Calculated properties

Compound, System, Functional, Remark, Relaxation volume ΔV_rel [Å³], Slope of the defect formation energy versus biaxial strain in the (111) plane (tensile positive) [meV/%], "Strain coefficient of the formation energy for uniaxial stress along [100], tension positive [meV/%]"
face-centered cubic Ir, W at a substitutional site (WIr), r2SCAN, the same calculation in PBEsol missed its lab check, 1.4, -48, -14